Computed values

monoclinic ZrO2 (space group P21/c), Cl on O's site next to N on O's site, charge +1, spin 1/2, on the O site with 3 Zr at a mean 2.09 Å and the O site with 3 Zr at a mean 2.09 Å, about C1 symmetry, nucleus: N with 3 Zr at 2.16 to 2.23 Å, part of the defect and with the most spin
functional: r²SCAN on HSE06 geometries
remark: this charge is never the stable one; in a test radical the isotropic part was over 25% off the all-electron value
isotropic hyperfine parameter A_iso of ¹⁴N: 42.1 MHz
axial part b of the ¹⁴N hyperfine interaction (A∥ = a_iso + 2b): 36.5 MHz

SiO₂ (amorphous, 4.1 surface F per nm²), surface O atom (bonded to Si, and to O of the adsorbate; 2.0 Å below the adsorbate-free surface's top heavy atom) beside adsorbed atomic O, surface coverage 0.69 nm⁻²
functional: r²SCAN ΔSCF on r²SCAN+rVV10 geometries
remark: its lab check passed, but had no case like this; one small patch, and a learned potential made the glass; the surface is metastable, as it has a lower form; a bond of the surface opens
initial-state O 1s chemical shift referenced to the substrate signal: 1.11 eV

molybdenum phosphide (space group P6̄m2, hexagonal), Pd_P center
functional: RPBE on r²SCAN geometries
remark: not checked against measurements
heat of solution of palladium (references: bulk Pd and bulk P): 2.97 eV

wurtzite gallium nitride (space group P6₃mc, hexagonal), Cd_Ga center, charge 0, spin 1/2, about Cs symmetry, nucleus: Ga with 4 N at 1.94 to 1.95 Å, 1.95 Å from the atom with the most spin
functional: DD-PBE0 on HSE06 geometries
⁶⁹Ga quadrupole coupling constant: 12.0 MHz
net unpaired spin inside the atomic Voronoi polyhedron: -0.004 electrons

interstitial In in amorphous Ti₄₇N₃₃O₂₀, relaxed from the largest voids, site-averaged
functional: RPBE on r²SCAN geometries
remark: not checked against measurements; a learned potential made the glass; the glass settled further at some sites
insertion energy relative to bulk In: 1.88 eV

the product complex of the gas-phase ligand exchange Ni(dmap)2 + AlH3 → NiH(dmap) + AlH2(dmap), singlet; dmap: 1-dimethylamino-2-propoxide
functional: r²SCAN-D4//ωB97X-D3(BJ)
remark: not checked against measurements; spin-contaminated
enthalpy minus the summed enthalpies of the isolated reactants, all at 298 K: -297.0 kJ/mol

amorphous In-Zn-O with In:Zn = 1:5, O atom (bonded to 4 Zn; 3.15 Å from the defect) at an O vacancy (charge 0; the missing O was bonded to 4 Zn; nearest metals Zn at 1.7 Å, Zn at 1.8 Å, Zn at 1.9 Å, Zn at 2.1 Å and Zn at 3.2 Å)
functional: HSE06 on r²SCAN geometries
remark: such values missed their lab check; a learned potential made the glass; it may ionize in a larger cell
¹⁷O quadrupole coupling C_Q (eQV_zz/h): -3.07 MHz

monoclinic hafnium oxide (space group P2₁/c, monoclinic), Ba_Hf–Sn_Hf complex, charge -1, spin 1/2, about C1 symmetry, nucleus: Hf with 7 O at 2.02 to 2.32 Å, 2.11 Å from the atom with the most spin
functional: PBEsol on HSE06 geometries
net unpaired spin inside the atomic Voronoi polyhedron: 0.002 electrons

CuAu-I ordered InGaAs2 (space group P-4m2), As on Ga's site, net spin 0 μB at charge +2 and 1 μB at charge +1
functional: DD-r²SCAN
remark: such values missed their lab check
structural relaxation energy of the q = +2 state from the atomic positions of the q = +1 state: 0.17 eV
SHR in charge state +2, from the geometry of charge state +1: 9.5
ħΩ (charge +2, +2/+1 configuration coordinate): 17 meV
structural relaxation energy of the q = +1 state from the atomic positions of the q = +2 state: 0.17 eV
SHR in charge state +1, from the geometry of charge state +2: 9.9
ħΩ (charge +1, +2/+1 configuration coordinate): 17 meV

antimony-doped GeO₂ in the rutile (P42/mnm) structure (Sb on 6.25% of Ge sites, 2.2×10²¹ Sb atoms per cm³), without spin-orbit coupling, periodic arrangement of neutral dopant atoms, undoped bulk r2SCAN cell dimensions
functional: LAK on r²SCAN geometries
remark: the same calculation in HSE06 missed its lab check
theoretical host band gap change from the same number of free electrons alone (jellium countercharge, no dopant atoms): 0.006 eV
blue shift of the absorption edge of the undoped host at the same electron concentration in jellium: 1.858 eV
conductivity effective mass of the undoped host with an equal electron concentration in jellium: 0.551 m0
unscreened ωp of the jellium-compensated pristine host at equal electron concentration: 2.37 eV

anatase TiO2 (space group I41/amd), Al on Ti's site next to interstitial H, charge +1, spin 1/2, about Cs symmetry, nucleus: Ti with 6 O at 1.85 to 2.08 Å, 2.08 Å from the atom with the most spin
functional: DD-PBE0 on HSE06 geometries
remark: a lower, rearranged state exists
A_iso(⁴⁷Ti): 2.93 MHz
⁴⁷Ti anisotropic hyperfine coupling b (A∥ = a + 2b): -0.19 MHz
e²qQ/h of ⁴⁷Ti: 20.0 MHz
net unpaired spin inside the atomic Voronoi polyhedron: -0.023 electrons

zircon (ZrSiO₄), N_O–N_O complex, charge -1, spin 1/2, about C1 symmetry, nucleus: O with 1 Si at 1.62 Å and 2 Zr at 2.21 to 2.24 Å, 2.87 Å from the atom with the most spin
functional: DD-PBE0 on HSE06 geometries
remark: this charge is never the stable one; the sign means little, as η is near 1
¹⁷O quadrupole coupling constant: 2.58 MHz